Neutral Au_Li (next to 4 Ge and 4 Li) in Li2AuGe (F-43m) (32-atom cell) was studied in PBE+D3(BJ), where its DOS near E_F (about ±0.4 eV) equals 0.235 states/eV per atom.

hexagonal NbSi2 was studied in LDA, where its DOS near E_F (about ±0.4 eV) equals 0.320 states/eV per atom.